Computed values

Q: What does MACE-MPA-0 (machine-learned potential) give for FePd5Sb (P4/mmm) (-0.75% uniaxial strain along [110])?
A: The E(ε) − E(0) is 0.395 meV per atom and the applied uniaxial stress (σ > 0 for tension) is -1.022 GPa.

Task: estimate the r²SCAN+D3(BJ) result for rhombohedral antimony telluride (+2.4% shear strain between [11-20] and [1-100]).
Answer: E(ε) − E(0) 1.701 meV per atom and shear stress component 0.693 GPa

Q: What does optB88-vdW give for InF$_3$ (indium fluoride) (R$\bar{3}$c) (-1.5% biaxial strain in the (0001) plane)?
A: The E(ε) − E(0) is 1.173 meV per atom and the average in-plane stress (σ$_{xx}$ + σ$_{yy}$)/2 (tensile > 0) is -0.899 GPa.

Q: What does PET-OMAD-S (machine-learned potential) give for cubic trivanadium silicide (+0.75% uniaxial strain along [111])?
A: The E(ε) − E(0) is 0.469 meV per atom and the applied uniaxial stress (σ > 0 for tension) is 1.595 GPa.

Q: What does PET-OMAD-S (machine-learned potential) give for ZrGeO$_4$ (zirconium germanate) (P4/nbm) (+2% biaxial strain in the (001) plane)?
A: The E(ε) − E(0) is 10.30 meV per atom and the average in-plane stress (σ$_{xx}$ + σ$_{yy}$)/2 (tensile > 0) is 7.817 GPa.

Task: estimate the LDA result for intermetallic CrAl$_3$ (I4/mmm) (+2% uniaxial strain along [001], other dimensions held) (remark: not the ground state).
Answer: E(ε) − E(0) 3.395 meV per atom and applied uniaxial stress (σ > 0 for tension) 4.065 GPa

Task: estimate the MACE-MPA-0 (machine-learned potential) result for SrCaPd2O6 (Amm2) (-1.6% uniaxial strain along [010]).
Answer: E(ε) − E(0) 2.067 meV per atom and applied uniaxial stress (σ > 0 for tension) -3.399 GPa

Q: What does PET-OMAD-S (machine-learned potential) give for Mn$_2$VZrHf$_2$Si$_4$ (Cm) (+1.6% uniaxial strain along [010])?
A: The E(ε) − E(0) is 1.950 meV per atom and the applied uniaxial stress (σ > 0 for tension) is 2.713 GPa.

Task: estimate the PET-OMat-S (machine-learned potential) result for intermetallic VMo$_8$ (I4/mmm) (+1.6% biaxial strain in the (001) plane).
Answer: E(ε) − E(0) 11.34 meV per atom and average in-plane stress (σ$_{xx}$ + σ$_{yy}$)/2 (tensile > 0) 7.151 GPa

Task: estimate the PET-MAD-S 1.6 (machine-learned potential) result for Zr4Fe2Pt2SbAs3 (C2) (-4.5% biaxial strain in the (100) plane, other dimensions held).
Answer: E(ε) − E(0) 88.82 meV per atom and average in-plane stress (σ$_{xx}$ + σ$_{yy}$)/2 (tensile > 0) -18.64 GPa

Task: estimate the CHGNet 0.3.0+D3(BJ) (machine-learned potential) result for BaCuSb (P63/mmc) (+1.5% biaxial strain in the (10-10) plane).
Answer: E(ε) − E(0) 1.600 meV per atom and average in-plane stress (σ$_{xx}$ + σ$_{yy}$)/2 (tensile > 0) 0.649 GPa

Q: What does GGA-PBEsol give for Zn$_3$Hg$_3$S$_4$Se$_2$ (P3m1) (-1.5% uniaxial strain along [11-20])?
A: The E(ε) − E(0) is 0.974 meV per atom and the applied uniaxial stress (σ > 0 for tension) is -0.807 GPa.

Task: estimate the r²SCAN result for AlIn$_3$P$_2$Sb$_2$ (Amm2) (+2% uniaxial strain along [100], other dimensions held).
Answer: E(ε) − E(0) 3.577 meV per atom and applied uniaxial stress (σ > 0 for tension) 1.982 GPa

Q: What does r²SCAN give for Tl$_5$Br$_4$I (C2/m) (+3% biaxial strain in the (001) plane, other dimensions held)?
A: The E(ε) − E(0) is 8.314 meV per atom and the average in-plane stress (σ$_{xx}$ + σ$_{yy}$)/2 (tensile > 0) is 1.097 GPa.

Q: What does GGA-PBEsol give for Y$_3$ScO$_6$ (yttrium scandium oxide) (R$\bar{3}$) (+1.5% biaxial strain in the (10-10) plane)?
A: The E(ε) − E(0) is 4.843 meV per atom and the average in-plane stress (σ$_{xx}$ + σ$_{yy}$)/2 (tensile > 0) is 3.851 GPa.

Q: What does r²SCAN give for AgC$_2$N$_3$ (silver dicyanamide) (Cmcm) (+2% uniaxial strain along [001], other dimensions held)?
A: The E(ε) − E(0) is 0.807 meV per atom and the applied uniaxial stress (σ > 0 for tension) is 0.924 GPa.

Task: estimate the r²SCAN+rVV10+SOC result for intermetallic TiAu$_4$ (I4/m) (+2% biaxial strain in the (001) plane, other dimensions held).
Answer: E(ε) − E(0) 14.18 meV per atom and average in-plane stress (σ$_{xx}$ + σ$_{yy}$)/2 (tensile > 0) 6.529 GPa

Q: What does GGA-PBEsol give for RuAg2O2F4 (C2/m) (-2% biaxial strain in the (010) plane) (remark: doubtful: it relaxed to a cell whose proportions differ from the given one's by over 8%)?
A: The E(ε) − E(0) is 1.252 meV per atom and the average in-plane stress (σ$_{xx}$ + σ$_{yy}$)/2 (tensile > 0) is -0.317 GPa.

Q: What does rigid-ion Morse (force field) give for Sc$_2$O$_3$ (scandium oxide) (C2/m) (+3.6% shear strain between [001] and [010])?
A: The E(ε) − E(0) is 3.133 meV per atom and the shear stress component is 2.284 GPa.

Task: estimate the PET-OMAD-S (machine-learned potential) result for BaTiSe3 (P63/mmc) (+2% uniaxial strain along [0001], other dimensions held).
Answer: E(ε) − E(0) 2.782 meV per atom and applied uniaxial stress (σ > 0 for tension) 1.776 GPa

Q: What does GGA-PBEsol give for TlC$_4$O$_2$F$_2$ (P$\bar{1}$) (+1.5% uniaxial strain along [010])?
A: The E(ε) − E(0) is 0.037 meV per atom and the applied uniaxial stress (σ > 0 for tension) is 0.194 GPa.

Task: estimate the SevenNet-0 (machine-learned potential) result for FePSe (P2$_1$/c) (-0.75% uniaxial strain along [001]).
Answer: E(ε) − E(0) 0.353 meV per atom and applied uniaxial stress (σ > 0 for tension) -1.041 GPa

Task: estimate the r²SCAN result for α-silver gallium oxide (+1.6% uniaxial strain along [0001], other dimensions held).
Answer: E(ε) − E(0) 3.981 meV per atom and applied uniaxial stress (σ > 0 for tension) 6.742 GPa

Q: What does MACE-MPA-0 (machine-learned potential) give for cubic cesium lead chloride (-2% biaxial strain in the (001) plane)?
A: The E(ε) − E(0) is 5.302 meV per atom and the average in-plane stress (σ$_{xx}$ + σ$_{yy}$)/2 (tensile > 0) is -1.178 GPa.

Task: estimate the r²SCAN result for Ca$_2$TeF$_2$ (P$\bar{3}$m1) (-0.5% biaxial strain in the (11-20) plane).
Answer: E(ε) − E(0) 0.340 meV per atom and average in-plane stress (σ$_{xx}$ + σ$_{yy}$)/2 (tensile > 0) -0.526 GPa

Task: estimate the rev-vdW-DF2 result for Ge$_2$TeSe (P4/mmm) (+0.5% uniaxial strain along [110]).
Answer: E(ε) − E(0) 0.273 meV per atom and applied uniaxial stress (σ > 0 for tension) 0.792 GPa

Task: estimate the PET-OMat-S (machine-learned potential) result for Ru9Ni (P-6m2) (-3.6% biaxial strain in the (0001) plane).
Answer: E(ε) − E(0) 74.87 meV per atom and average in-plane stress (σ$_{xx}$ + σ$_{yy}$)/2 (tensile > 0) -26.93 GPa

Q: What does SevenNet-0+D3(BJ) (machine-learned potential) give for V$_2$Cu$_6$S$_4$TeSe$_3$ (Cm) (+1% biaxial strain in the (001) plane)?
A: The E(ε) − E(0) is 0.771 meV per atom and the average in-plane stress (σ$_{xx}$ + σ$_{yy}$)/2 (tensile > 0) is 0.608 GPa.

Task: estimate the MEAM (force field) result for A15 V3Pd (Pm-3n) (+1.5% uniaxial strain along [111], other dimensions held).
Answer: E(ε) − E(0) 2.834 meV per atom and applied uniaxial stress (σ > 0 for tension) 4.179 GPa

Task: estimate the PET-OMat-S (machine-learned potential) result for CrRh5 (P4/mmm) (-2.4% uniaxial strain along [100]).
Answer: E(ε) − E(0) 10.47 meV per atom and applied uniaxial stress (σ > 0 for tension) -10.56 GPa

Q: What does PET-OMAD-S (machine-learned potential) give for Y$_2$NiPdAs$_2$ (yttrium nickel palladium arsenide) (Pmc2$_1$) (+1.6% uniaxial strain along [010], other dimensions held)?
A: The E(ε) − E(0) is 3.119 meV per atom and the applied uniaxial stress (σ > 0 for tension) is 3.226 GPa.

Q: What does rVV10 give for BTe$_3$O$_3$F$_{15}$ (P6$_3$/m) (+1.5% biaxial strain in the (0001) plane)?
A: The E(ε) − E(0) is 0.903 meV per atom and the average in-plane stress (σ$_{xx}$ + σ$_{yy}$)/2 (tensile > 0) is 0.619 GPa.